First-principles data

Calculations on ZnAgLa (space group C2/m) with DFT (r2SCAN) yield a per-atom electron population of the occupied La(5d) states of 2.6, a lanthanum 5d band centre (filled states only, Fermi level at zero) of -1.90 eV, a per-atom electron population of the occupied La(4f) states of 0.2, a lanthanum 4f band centre (filled states only, Fermi level at zero) of -1.39 eV, a per-atom electron population of the occupied Ag(4d) states of 9.7 and a silver 4d band centre (filled states only, Fermi level at zero) of -5.15 eV.

Calculations on InAu₂Mg (space group P2/m) with DFT (r2SCAN) yield a per-atom electron population of the occupied Au(5d) states of 9.7, a gold 5d band centre (filled states only, Fermi level at zero) of -5.01 eV, a per-atom electron population of the occupied In(5s) states of 1.4, an indium 5s band centre (filled states only, Fermi level at zero) of -5.53 eV, a per-atom electron population of the occupied In(5p) states of 2.4 and an indium 5p band centre (filled states only, Fermi level at zero) of -3.95 eV.

With r2SCAN+rVV10, we obtain for TeAt₂ (space group P1) a per-atom electron population of the occupied Te(5s) states of 1.9, a normalized first moment of the occupied Te 5s projected density of states about the VBM of -11.02 eV, a per-atom electron population of the occupied Te(5p) states of 3.9, a normalized first moment of the occupied Te 5p projected density of states about the VBM of -2.84 eV, a per-atom electron population of the occupied At(6p) states of 5.0 and a normalized first moment of the occupied At 6p projected density of states about the VBM of -1.76 eV.

Calculations on PbZnS₂O₈ (space group R3̄) with DFT (r2SCAN) yield a per-atom electron population of the occupied S(3p) states of 1.2, a normalized first moment of the occupied S 3p projected density of states about the VBM of -6.12 eV, a per-atom electron population of the occupied O(2p) states of 4.9 and a normalized first moment of the occupied O 2p projected density of states about the VBM of -2.88 eV.